Computed values

ZrO₂ + 12.5 at.% Yb (cation basis), orthorhombic Pbca, antipolar, with 3.12% of O sites empty to balance the dopant charge, stress-free, one quasi-random Zr28Yb4O62 cell / r2SCAN+rVV10 / effective coordination number (ECN) of Yb: 6.6 / mean bond distance of Yb to its bonded neighbours: 2.249 Å / effective coordination number (ECN) of Zr: 6.6 / mean bond distance of Zr to its bonded neighbours: 2.142 Å / effective coordination number (ECN) of O: 3.4 / mean bond distance of O to its bonded neighbours: 2.150 Å